First-principles data

| Crystal | Symmetry | Case | Method | Remark | Result |
|---|---|---|---|---|---|
| B substituting for Si at the coincidence interface of Si-terminated CoSi2(111) with Ta-terminated WC-type TaN(0001) | - | one solute atom per 0.86 nm², matched at 7:12 surface cells, rotated by 10.9°, TaN strained by -2.2% and -2.2% | DFT-r2SCAN | this method missed its lab check; an idealized interface, with no sites tried inside the TaN; the conductor would break within itself first | Rice-Wang change in the work of separation per solute atom (negative if embrittling) (solute on the TaN fracture surface) 1.69 eV; change in the work of separation per area (solute on the TaN fracture surface) 0.32 J/m² |
| OH/H-terminated Si(100)-(2×1) (one of each per dimer, all OH on the same side of the dimer row) | - | Mo atom (in Cl2MoO2; bonded to 2 O and 2 Cl, and to Si of the surface) of reacted MoO2Cl2 (inserted into a surface Si-Si bond), coverage 0.85 per nm² | r2SCAN on r2SCAN+rVV10 geometries | other products may be lower | Bader charge of Mo (ground state) 2.05 e |
| CoSi₂ (cobalt disilicide) | Fm-3m, No. 225 | fluorite-type structure, under a constant hydrostatic pressure of 8 GPa, in tension along [100], other stresses relaxed, stress and strain counted from the hydrostatic state | DFT-PBEsol | past the first instability in r2SCAN | true tensile stress (at 60% tensile strain) 49.5 GPa; true tensile stress (at 62.5% tensile strain) 49.5 GPa; true tensile stress (at 65% tensile strain) 49.3 GPa; true tensile stress (at 67.5% tensile strain) 49.1 GPa; true tensile stress (at 70% tensile strain) 48.8 GPa |
| α-cristobalite SiO2(101) with 4.9 single silanols per nm² | - | reaction Sn-O-H* + HfCl4 → Sn-O-HfCl3* + HCl (next cycle's ligand exchange; following O-H* + SnCl4 → O-SnCl3* + HCl and then O-SnCl3* + H2O → O-SnCl2(OH)* + HCl and then O-SnCl2(OH)* + H2O → O-SnCl(OH)2* + HCl and then O-SnCl(OH)2* + H2O → O-Sn(OH)3* + HCl; the grafted Sn is bonded to one O and one OH of the surface), 1.63 nm² cell | transition-state theory on HSE06-D3(BJ)//r2SCAN+rVV10 | r2SCAN+rVV10 missed its lab check on barriers; a lower path may exist; the products lie above the transition state | log10 of the rate constant of crossing the barrier in s⁻¹ (from the adsorbed state, 100 °C) 0.0; log10 of the rate constant of crossing the barrier in s⁻¹ (from the adsorbed state, 200 °C) 2.9; log10 of the rate constant of crossing the barrier in s⁻¹ (from the adsorbed state, 300 °C) 4.8; log10 of the rate constant of crossing the barrier in s⁻¹ (from the adsorbed state, 400 °C) 6.1 |
| gas-phase reaction SiI3N(C(CH3)(NCH3))(CH3) → SiI3NHCH3 + CH3NCCH2 | - | - | r2SCAN-D4//PBE0-D3(BJ) | not checked against measurements | reaction enthalpy at 298 K 158.8 kJ/mol |
| amorphous multicomponent oxide with In, Ga and Zn cations in a mole ratio of 2:1:1 | - | Zn atom (bonded to 4 O; 3.98 Å from the defect) at interstitial H (charge -1; as H on metal; nearest metals Ga at 1.7 Å, Ga at 1.7 Å, Ga at 2.8 Å, Ga at 3.1 Å and Zn at 3.3 Å) | DFT-r2SCAN | not checked against measurements; a learned potential made the glass; usually not the lowest form at this charge; without the cell's charged background, about 0.2 eV higher per unit of positive charge; with the core hole its sign may differ | initial-state Zn 1s binding-energy shift (relative to its element's mean in the defect-free film) -0.20 eV; initial-state Zn 1s binding-energy shift (relative to the same atom without the defect) 0.03 eV |
| CuAl2 | I4/mcm | free-standing 1.41 nm thick (110) film, 13 atomic layers, both faces Al-terminated and cut 1.35 Å above the next Al layer, 300 K, current along [001], by projection on atomic spheres | DFT-r2SCAN | - | share of the ballistic conductance (layer 7 from the top, Cu) 18.1 % |
| surface reaction CHCHCC(C)O* + O* ⟶ CCHCC(C)O* + OH* on the Ir(211) slab | - | - | r2SCAN+rVV10//rev-vdW-DF2 | not checked against measurements | reaction energy (each species adsorbed separately) 0.16 eV |
| gadolinium-doped wurtzite GaN (33.3% of cation sites) | - | (0001) film at -1% biaxial strain, one quasi-random Ga32Gd16N48 cell | DFT-PBEsol | not checked against measurements | static permittivity perpendicular to c (at fixed strain) 12.43; static permittivity along c (at fixed strain) 15.03 |
| a-SiBCN containing 8 at.% H (Si₂₈B₂₄N₅₄C₈H₁₀ cell) | - | one CH4 molecule, at one cell's bottleneck, in a ring of 4 Si, 3 B and 7 N atoms, centred 1.54 Å from the nearest atom of the undisturbed glass, closest contact H to B 1.56 Å, at the transition state | r2SCAN+rVV10 | the glass is a bond-switching model; for the intact gas, which may also react with the glass | harmonic wavenumber of the guest with the glass held still (13th highest mode) 450 cm-1; harmonic wavenumber of the guest with the glass held still (14th highest mode) 430 cm-1 |
| orthorhombic platinum monosilicide | Pnma, No. 62 | r2SCAN structure, axes b < a < c | r2SCAN + Boltzmann transport with a constant mean free path | this method missed its lab check; the lattice has imaginary phonons at 295 K in one or more functionals; the mean Hall coefficient's sign depends on the scattering that is assumed; the bands' parts of the mean Hall coefficient nearly cancel, so unequal scattering could change even its sign | ordinary weak-field Hall coefficient at 295 K (negative if electron-like) (field along a) 1.37 ×10⁻¹⁰ m³/C; ordinary weak-field Hall coefficient at 295 K (negative if electron-like) (field along b) -4.18 ×10⁻¹⁰ m³/C; ordinary weak-field Hall coefficient at 295 K (negative if electron-like) (field along c) 0.551 ×10⁻¹⁰ m³/C; ordinary weak-field Hall coefficient at 295 K (negative if electron-like) (averaged over directions) -0.754 ×10⁻¹⁰ m³/C |
| monoclinic (P21/c) Hf0.5Zr0.5O2 with Y on 6.25% of the cation sites, Ce on 3.12% of the cation sites and compensating vacancies on 1.56% of the O sites | - | stress-free, one quasi-random Zr15Hf14Y2CeO63 cell | DFT (LDA) | - | mean static permittivity (at fixed strain) 18.5; lowest principal static permittivity (at fixed strain) 15.7; middle principal static permittivity (at fixed strain) 19.0; highest principal static permittivity (at fixed strain) 20.8 |
| the reaction Al(CH3)3F* → Al(CH3)2F* + CH3* on Al-terminated RuAl(100) | - | - | harmonic transition-state theory on optB88-vdW//rev-vdW-DF2 | the same calculation in rev-vdW-DF2 missed its lab check on barriers; the saddle has no imaginary mode on a rigid slab | log10 of the forward rate constant in s⁻¹ (200 °C) 11.7; log10 of the forward rate constant in s⁻¹ (300 °C) 11.9; log10 of the forward rate constant in s⁻¹ (400 °C) 11.9; log10 of the backward rate constant in s⁻¹ (300 °C, per site at unit coverages) 8.3 |
| Ti | P63/mmc | randomly placed P atoms on Ti sites, 3.1 per 100 lattice sites | DFT-PBEsol | - | root-mean-square displacement of the atoms from their lattice sites 0.10 Å; largest principal strain against the perfect crystal at equal volume (in any cell, uncertain by up to 2 points) 0.6 % |
| sublimation Al3(NMe2)3H6(s) → Al3(NMe2)3H6(g) | - | molecular crystal, space group P21/c, 4 formula units per primitive cell | rev-vdW-DF2 | this method missed its lab check on differences between like compounds; this functional's sublimation energies depend on the pseudopotentials | static sublimation energy (no vibrations) 103.7 kJ/mol; sublimation enthalpy at 298 K 100.0 kJ/mol; energy to separate the crystal into unrelaxed molecules 107.1 kJ/mol; energy change of a free molecule on relaxing from its shape in the crystal -3.4 kJ/mol |
| substitutional N at the O site in a-InGaZnO with In:Ga:Zn = 3:1:2 | - | charge 0, with N bonded to Zn at 1.92 Å, Zn at 1.92 Å, In at 2.07 Å | DFT-r2SCAN | a learned potential made the glass | Bader charge of that N -1.13 e |